Within HSE06, a (11-20)-oriented surface of trigonal Cu2 Ni7 (P-31m) (6.4 Å thick film) (remark: doubtful: it includes the strain energy of another functional's geometry) is found to have a surface energy of 1.41 J/m2.
A neutral As vacancy (6-fold site) in Ca2CdAs2 (Cmc21) (30-atom cell, from the pure elements) was studied in PBEsol (remark: doubtful), where its formation energy equals 2.34 eV.
Within r2SCAN, the (110) surface of LaCu2 (I41/amd) (12.7 Å film) is found to have a density of states within about 0.2 eV of the Fermi level of 0.678 states/eV per atom.
The (010) surface of Li2TaO3 (C2/m) (4.4 Å film) was studied in r2SCAN, where its surface energy equals 2.09 J/m2.
Within LDA, substitutional Sb on the In site in CuAu-ordered CuInS2 (P-4m2) (1 of 8 replaced) (remark: doubtful: it includes the strain energy of another functional's geometry) is found to have a substitution energy of 2.01 eV.
Within HSE06, monoclinic Cd1 Pb2 Se4 Sn1 (P2/m) is found to have a calculated gap between filled and empty levels of 0.000 eV.
Within r²SCANh, substitutional N on the O site in pinchite (Hg5O4Cl2) (1 of 16 replaced) is found to have a calculated widest gap near the Fermi level of 1.300 eV, a calculated gap between filled and empty levels of 1.300 eV, a net spin moment of the cell of 1 μB and a largest spin moment on one atom of 0.780 μB.
Within HSEsol, substitutional Ta on the Ti site (next to 8 Ir and 4 Ti) in monoclinic Ir6 Mn1 Ti5 (P2/m) (1 of 10 replaced) (remark: not the ground state) is found to have a density of states within about 0.4 eV of the Fermi level of 0.365 states/eV per atom, a spin polarisation near the Fermi level of -7.93 %, a net spin moment of the cell of 9.899 μB and a largest spin moment on one atom of 4.261 μB.
Within PBEsol, a (010)-oriented surface of orthorhombic As2 Ca1 (Pnma) (3.8 Å thick film) is found to have an electron affinity of 3.76 eV.
A neutral C interstitial in hexagonal Ge1 Ir1 Ti1 (P-6m2) (36-atom host supercell, chemical potentials taken from the elemental phases) was studied in PBEsol, where its formation energy equals 1.76 eV.
cubic Au1 Pd1 Sc1 Zn1 (F-43m) was studied in PBEsol, where its volume equals 16.2 Å³/atom.
Within WC, monoclinic Fe1 P2 Ru1 (C2) is found to have a density of states within about 0.4 eV of the Fermi level of 0.593 states/eV per atom.
Substitutional Ge on the C site in orthorhombic C1 Nb2 (Pnma) (1 of 8 replaced) was studied in r2SCAN, where its density of states within about 0.4 eV of the Fermi level equals 0.446 states/eV per atom.
Bi substituting for Te in Cu3VS3Te (R3m) (1 in 4) was studied in PET-MAD-S 1.6 (machine-learned potential), where its substitution energy equals 1.53 eV.
Within r²SCAN+D3(BJ)-ATM, a (100)-oriented surface of orthorhombic Al2 Ge1 Sn1 Sr3 (Imm2) (6.5 Å thick film) is found to have a calculated band gap of 0.00 eV.
Within PET-OMat-S (machine-learned potential), a (001)-oriented surface of monoclinic F4 Na1 V1 (P2_1/c) (11.0 Å thick film) is found to have a surface energy of 0.49 J/m2.
The (001) surface of Zr2ZnC (Cmcm) (6.8 Å film) was studied in r2SCAN, where its density of states within about 0.2 eV of the Fermi level equals 0.471 states/eV per atom.
tetragonal Al1 Cs2 F1 H4 (P4/mmm) was studied in HSE06 (remark: doubtful: the result may have an error that comes from the set-up or the analysis), where its Young's modulus (Hill average) equals 31.11 GPa, its elastic constant C11 equals 32.24 GPa, its elastic constant C12 equals -6.04 GPa and its elastic constant C13 equals 8.95 GPa.
monoclinic Ni1 Pd1 Sn4 (P2_1/c) was studied in HSE03, where its calculated band gap equals 0.00 eV.
Within r²SCAN+D3(BJ)-ATM, hexagonal Cu1 Pt2 (P6_3/mmc) is found to have a volume of 14.1 Å³/atom.
Within PBEsol, the (100) surface of Pb4SnSSe4 (I4/m) (9.5 Å film) is found to have a surface energy of 0.35 J/m2.
cubic Cu1 Mg3 O4 (Pm-3m) was studied in PBEsol+D3, where its density of states within about 0.4 eV of the Fermi level equals 0.167 states/eV per atom.
Within PBEsol, the (010) surface of CuAlSSe (Cc) (7.6 Å film) is found to have an ionization energy of 5.48 eV.
rhombohedral Ba5 Li1 Nb4 O15 (R-3m) was studied in LDA (remark: doubtful: it includes the strain energy of another functional's geometry), where its formation energy equals -3.21 eV/atom.